Calculated properties

When the neutral point defect Va_Se (site 5 of 5) in Cd5HgSe5Te (space group Cm, no. 8) (36-atom cell, from the pure elements) is calculated with PET-OMAD-S (machine-learned potential), the E_f is 2.04 eV.

When the neutral point defect Va_Y in YMo2Si2C (space group P4/mmm, no. 123) (48-atom cell, from the pure elements) is calculated with SevenNet-0 (machine-learned potential), the E_f is 4.12 eV.